crystal	functional	remark	log10 of the upper-bound first-order rate constant (s⁻¹) in the high-pressure limit at 200 °C	log10 of the upper-bound first-order rate constant (s⁻¹) in the high-pressure limit at 300 °C	log10 of the upper-bound first-order rate constant (s⁻¹) in the high-pressure limit at 400 °C
gas-phase reaction Mg(iBu)Cl → MgCl + iBu	a collision-limit estimate on PBE0-D3(BJ)	not checked against measurements	-7.4	-2.8	0.4
the gas-phase reaction Sn(tBu)(NMe2)3 → Sn(NMe2)3 + tBu	a collision-limit estimate on ωB97M(2)//PBE0-D3(BJ)	not checked against measurements	-4.8	-0.4	2.7
gas-phase reaction Lu(NEtMe)3 → Lu(NEtMe)2 + NEtMe	a collision-limit estimate on ωB97M(2)//PBE0-D3(BJ)	not checked against measurements	-17.1	-10.5	-5.8
gas-phase reaction AlCl2(StBu) → AlCl2 + StBu	a collision-limit estimate on r2SCAN-D4//PBE0-D3(BJ)	not checked against measurements	-19.9	-13.0	-8.2